Calculated properties

When ordered CaAs0.5P0.5 [No. 160] is calculated with r2SCAN+rVV10 shifted to the HSE06 gap, the direct-transition absorption coefficient α(589 nm) is 7.8 per μm.

We ran r2SCAN+rVV10 shifted to the HSE06 gap on HfNp2Tl2S6 [No. 12] and found that its direct-transition absorption coefficient α(589 nm) is 19 per μm and its limiting efficiency of a 0.5-micrometre-thick solar cell based on the direct absorption spectrum is 21.2 %.

When HfBaSe3 [No. 15] is calculated with r2SCAN+rVV10 shifted to the HSE06 gap, the direct-transition absorption coefficient α(589 nm) is 7.6 per μm and the limiting efficiency of a 0.5-micrometre-thick solar cell based on the direct absorption spectrum is 16.1 %.

We ran r2SCAN+rVV10 shifted to the HSE06 gap on Hg2AsCl [No. 51] and found that its direct-transition absorption coefficient α(589 nm) is 9.4 per μm.

We ran r2SCAN+rVV10 shifted to the HSE06 gap on ZrSnS3 [P21/m] and found that its direct-transition absorption coefficient α(589 nm) is 23 per μm.

When PuClF [P-6m2] is calculated with r2SCAN shifted to the HSE06 gap, the direct-transition absorption coefficient α(589 nm) is 23 per μm.

When BaSeS [No. 66] is calculated with r2SCAN+rVV10 shifted to the HSE06 gap, the direct-transition absorption coefficient α(589 nm) is 9.8 per μm.

We ran r2SCAN+rVV10 shifted to the HSE06 gap on C10H6N2O4Se2 [P21/c] and found that its direct-transition absorption coefficient α(589 nm) is 11 per μm.

We ran r2SCAN+rVV10 shifted to the HSE06 gap on C12H18MoS6 [No. 2] and found that its direct-transition absorption coefficient α(589 nm) is 32 per μm.

When UKRbS4 [No. 63] is calculated with r2SCAN+rVV10 shifted to the HSE06 gap, the direct-transition absorption coefficient α(589 nm) is 24 per μm.

We ran r2SCAN+U shifted to the HSE06 gap on Fe2NdBaO5 [No. 123] (remark: 4f levels left out) and found that its direct-transition absorption coefficient α(589 nm) is 26 per μm and its limiting efficiency of a 0.5-micrometre-thick solar cell based on the direct absorption spectrum is 27.0 %.

We ran r2SCAN+rVV10 shifted to the HSE06 gap on KRbAs3 [No. 69] and found that its direct-transition absorption coefficient α(589 nm) is 23 per μm.

When RuTlCsCl6 [No. 149] is calculated with r2SCAN+rVV10 shifted to the HSE06 gap, the direct-transition absorption coefficient α(589 nm) is 16 per μm and the limiting efficiency of a 0.5-micrometre-thick solar cell based on the direct absorption spectrum is 12.8 %.

We ran r2SCAN+rVV10 shifted to the HSE06 gap on TiLiCsSe3 [No. 63] and found that its direct-transition absorption coefficient α(589 nm) is 4.1 per μm and its limiting efficiency of a 0.5-micrometre-thick solar cell based on the direct absorption spectrum is 19.3 %.

We ran r2SCAN shifted to the HSE06 gap on Ag3F4 [I-42d] and found that its direct-transition absorption coefficient α(589 nm) is 52 per μm.

We ran r2SCAN+rVV10 shifted to the HSE06 gap on BaHfS3 [C2/m] and found that its direct-transition absorption coefficient α(589 nm) is 13 per μm.

When YSe2 [No. 14] is calculated with r2SCAN shifted to the HSE06 gap, the direct-transition absorption coefficient α(589 nm) is 51 per μm.

We ran r2SCAN shifted to the HSE06 gap on Au2Na4AsP [No. 38] and found that its direct-transition absorption coefficient α(589 nm) is 23 per μm.

We ran r2SCAN shifted to the HSE06 gap on Ag3GeF9 [No. 15] and found that its direct-transition absorption coefficient α(589 nm) is 20 per μm.

When BaSb [No. 187] is calculated with r2SCAN+rVV10 shifted to the HSE06 gap, the direct-transition absorption coefficient α(589 nm) is 43 per μm.

When CsFe2PdCl8 [C2/m] is calculated with r2SCAN+U+rVV10 shifted to the HSE06 gap, the direct-transition absorption coefficient α(589 nm) is 15 per μm.

We ran r2SCAN+rVV10 shifted to the HSE06 gap on ZrGa2I6 [No. 148] and found that its direct-transition absorption coefficient α(589 nm) is 38 per μm.

We ran r2SCAN+rVV10 shifted to the HSE06 gap on Pa2RbSbS8 [No. 8] and found that its direct-transition absorption coefficient α(589 nm) is 13 per μm.

When AsTeS2 [No. 1] is calculated with r2SCAN+rVV10 shifted to the HSE06 gap, the direct-transition absorption coefficient α(589 nm) is 15 per μm.